Sb2TeSeS (C2/m) by rev-vdW-DF2 => ρ_calc 5.719 g/cm³, mean nearest-neighbor separation 2.852 angstrom, lattice parameter a 19.52 angstrom, b-axis length 4.096 angstrom, c lattice constant 7.074 angstrom, β angle of the conventional unit cell 98.21 °